First-principles data

crystal; case; theory; remark; energetically favored charge state with the Fermi level at the top of the valence band of amorphous InGaZnO4 [e]; stable charge state at the CBM of amorphous InGaZnO4 [e]
O vacancy decorated with 2 H near the interface of amorphous SiO2 on amorphous InGaZnO4 (model no. 2); z = 0.4 Å into amorphous SiO2, with z = 0 at interface 1; HISS; "one site in one model; shallow levels aren't counted; the passivant doesn't stay bonded at the defect; includes a wider rearrangement of the stack; its depth differs with its charge"; 4; 0.00
V_O–2H complex near the interface of a-Al2O3 on a-InGaZnO4; z = 1.5 Å into amorphous InGaZnO4, with z = 0 at interface 1; HSE; "one site in one model; shallow levels aren't counted; the passivant doesn't stay bonded at the defect; includes a wider rearrangement of the stack"; 4; 2